Simulation summary

Calculations on the complex formed by an oxygen interstitial and hydrogen at an interstitial site in baddeleyite-type HfO2 (spin magnetic moments of 1 and 0 μB in charge states -2 and -3, respectively, metastable in charge state -2) with HISS + one-dimensional multiphonon theory with HSE06 coupling (remark: one charge is never the lowest (negative U); the pair isn't bound at some charges; the host also self-traps holes; from an extrapolated curve; other routes probably dominate; such values missed their lab check badly, and real capture can be far faster) yield a direct MPE hole capture cross section at room temperature (initial charge -3) of 5.6e-20 cm².
With DD-r²SCAN + one-dimensional multiphonon theory with HSE06 coupling, we obtain for the complex formed by oxygen at an interstitial site and a silicon-on-carbon antisite in 4H-SiC [P6_3mc] (C(h) site, total magnetization 0 μ_B (q = +2) and 1 μ_B (q = +1), metastable structure at q = +1) (remark: one charge is never the lowest (negative U); depends on where the coupling is taken; such values missed their lab check badly, and real capture can be far faster) a direct MPE hole capture cross section at room temperature (initial charge +1) of 5.6e-18 cm².
With r²SCAN + one-dimensional multiphonon theory with HSE06 coupling, we obtain for Ga on Hf's site next to a vacancy of O in HfZrO4 [Pc] (on the O site with 2 Hf + 1 Zr neighbours at a mean 2.11 Å, net spin 1 μB at charge -2 and 0 μB at charge -3) (remark: it has rearranged away from the named sites; such values missed their lab check badly, and real capture can be far faster) a σ_n(T = 300 K) for direct multiphonon capture of an electron at a defect of charge -2 of 1.7e-21 cm².
Calculations on a tungsten dopant on an aluminum site in corundum (Al2O3) (total magnetization (μB): 1 for q = -2, 0 for q = -3) with HISS + one-dimensional multiphonon theory with HSE06 coupling (remark: one charge is never the lowest (negative U); one vibration describes it poorly; a lower state was found; depends on where the coupling is taken; such values missed their lab check badly, and real capture can be far faster) yield a σ_n(T = 300 K) for direct multiphonon capture of an electron at a defect of charge -2 of 4.4e-20 cm².